At the r2SCAN+D3(BJ)-ATM level, the Mo_V defect in orthorhombic Ag3VTe4 (space group Pmn21) (sublattice concentration 1/4) shows a total magnetization of the cell of 1 μB and a highest spin magnetic moment among all atomic sites of 1.149 μB.
According to DFT (PBEsol), the Li_Al defect in cubic aluminum nitride (space group F-43m) (sublattice concentration 1/27) has a total magnetization of the cell of 2 μB and a highest spin magnetic moment among all atomic sites of 0.292 μB.
According to r2SCAN+rVV10, the Lu_Ba defect in trigonal Na3Ba3SbBi2 (space group P31m) (sublattice concentration 1/9) (remark: doubtful: the moment doesn't fit the electron count, so bands are partly filled on this k-mesh) has a total magnetization of the cell of 0.852 μB and a highest spin magnetic moment among all atomic sites of 0.168 μB.
According to r2SCAN+D3(BJ), the Se_Cl defect (6-fold site) in tetragonal Cs2InCl5 (space group P4/mmm) (sublattice concentration 1/20) has a total magnetization of the cell of 1 μB and a highest spin magnetic moment among all atomic sites of 0.603 μB.